{"formula": "amorphous phase of In-Ga-Zn-O with 2:1:1 cation stoichiometry", "case": "hydroxyl's O at interstitial H (charge +1)", "xc": "LAK with a full core hole on r2SCAN geometries", "remark": "such values missed their lab check; a learned potential made the glass; some sites aren't minima in HSE06; some sites include a lasting rearrangement of the glass", "shift of the centroid of the O K-edge absorption (relative to the same atom without the defect, mean over 33 sites) [eV]": 0.99, "shift of the centroid of the O K-edge absorption (relative to the same atom without the defect, lowest of 33 sites) [eV]": 0.57, "shift of the centroid of the O K-edge absorption (relative to the same atom without the defect, highest of 33 sites) [eV]": 1.32, "scatter (1σ) of the shift of the centroid of the O K-edge absorption (over 33 sites) [eV]": 0.19, "shift of the centroid of the O K-edge absorption (relative to the same atom without the defect, mean over the 7 sites where it's bonded to 2 In and 1 Zn) [eV]": 1.07, "shift of the centroid of the O K-edge absorption (relative to the same atom without the defect, mean over the 8 sites where it's bonded to 3 In) [eV]": 0.92}
{"formula": "amorphous In-Ga-O with In:Ga = 1:2", "case": "hydroxyl's O at interstitial H (charge +1)", "xc": "LAK with a full core hole on r2SCAN geometries", "remark": "such values missed their lab check; a learned potential made the glass; some sites aren't minima in HSE06; some sites include a lasting rearrangement of the glass", "shift of the centroid of the O K-edge absorption (relative to the same atom without the defect, mean over 32 sites) [eV]": 0.99, "shift of the centroid of the O K-edge absorption (relative to the same atom without the defect, lowest of 32 sites) [eV]": 0.55, "shift of the centroid of the O K-edge absorption (relative to the same atom without the defect, highest of 32 sites) [eV]": 1.42, "scatter (1σ) of the shift of the centroid of the O K-edge absorption (over 32 sites) [eV]": 0.23, "shift of the centroid of the O K-edge absorption (relative to the same atom without the defect, mean over the 7 sites where it's bonded to 2 Ga) [eV]": 0.96, "shift of the centroid of the O K-edge absorption (relative to the same atom without the defect, mean over the 7 sites where it's bonded to 2 In and 1 Ga) [eV]": 1.01}